crystal & space group & case & method & remark & electron affinity [eV] \\
\hline
monoclinic InClBr$_{2}$ & C2 & two-dimensional (2D) nanosheet, 3-layer & HLE17 & - & 5.7 \\
orthorhombic Pb$_{2}$CdTe$_{3}$ (001) surface & Immm & 13.2 Å slab & PBEsol & - & 4.0 \\
Ruddlesden-Popper barium orthostannate (100) surface & - & 8.3 Å slab & HSE06 & - & 1.4 \\
tetragonal LiYS$_{2}$ (001) surface & I4$_{1}$/amd & 11.0 Å slab & WC & - & 3.1 \\
V2CdBr6 & - & Ti substituting for V in a sheet, 1 in 10 & r2SCAN & - & 3.5 \\
PtS2 & P63mc & sheet, 1 layer & HSE06+D3(BJ) & - & 4.3 \\
Ag2PdO2 & Immm & (010) surface, 4.5 Å film & HSE06 & - & 5.1 \\
Li2O & P42/mnm & (001) surface, 4.6 Å film & PBEsol & - & 2.1 \\
orthorhombic Al$_{2}$BAs$_{3}$ (010) surface & Imm2 & 11.4 Å slab & HSE12 & - & 3.7 \\
hexagonal nickel dioxide & P6$_{3}$mc & two-dimensional (2D) nanosheet, 3-layer & r²SCAN+rVV10 & - & 7.1 \\
orthorhombic ytterbium(II) bromide (001) surface & Pnnm & 10.6 Å slab & HSE06 & 4f levels left out & 1.9 \\
rhombohedral Al$_{5}$P$_{2}$As$_{2}$Sb (11$\bar{2}$0) surface & R3m & 8.0 Å slab & r2SCAN & - & 4.2 \\
rhombohedral rubidium hydrosulfide (11$\bar{2}$0) surface & R3m & 7.7 Å slab & r²SCAN+D3(BJ) & - & 1.2 \\
tetragonal AuAsO$_{4}$ (100) surface & I$\bar{4}$ & 15.1 Å slab & HSEsol+SOC & - & 5.7 \\
Rb2TeO2F4 & - & (110) film, about 10 Å thick ({10-10} on the underlying hexagonal axes), with Tl for the outermost Rb & HSE06 & - & 2.8 \\
β-silver aluminate (100) surface & - & 5.3 Å slab & HISS+SOC & - & 2.8 \\
MgMn$_{2}$O$_{8}$ & - & Re$_{Mn}$ in a sheet, site fraction 1/6 & PBEsol & doubtful & 6.5 \\
rhombohedral magnesium zirconate (10$\bar{1}$1) surface & R$\bar{3}$ & 8.8 Å slab & r²SCAN+D3(BJ)-ATM & - & 2.4 \\
Pb3CdSnTe5 & Cm & (010) surface, 4.5 Å film & vdW-DF2 & - & 4.1 \\
NbVO5 & P21/m & (010) surface, 9.2 Å film & vdW-DF & - & 5.0 \\
Th2N2S & P-3m1 & (11-20) surface, 15.9 Å film & HISS+SOC & - & 1.7 \\
orthorhombic strontium selenite (100) surface & Pnma & 18.7 Å slab & TM & doubtful: the run may have ended in a false, metastable or unconverged electronic or spin state & 2.7 \\
CaGeO3 & C2/c & (001) surface, 5.4 Å film & LDA & - & 3.1 \\
trigonal CdZn$_{2}$Se$_{3}$ (11$\bar{2}$0) surface & P3m1 & 4.1 Å slab & PBE0@PBE & - & 3.0 \\